Computed values

According to r2SCAN+rVV10, the etch step (*O)3SiCl + HF(g) + HF(g) → (*O)3SiF + HCl(g) + HF(g) (HF replacing Cl, with a second HF as the proton's relay) on (101) face of low cristobalite (SiO2) bearing 4.9 Cl atoms per nm² (1.63 nm² surface cell) has a newly formed Si–F bond distance in the product state of 1.57 Å. According to r2SCAN+rVV10, the etch step (*O)2(*SiF)SiF + HF(g) → (*O)2SiF2 + *SiHF (HF breaking the Si-Si dimer bond; O inserted in two of its back bonds) on F-terminated Si(100)-(2×1) (one F per dimer atom) (1.18 nm² surface cell) has a newly formed Si–F bond distance in the product state of 1.56 Å and a newly formed Si–H bond distance in the product state of 1.48 Å.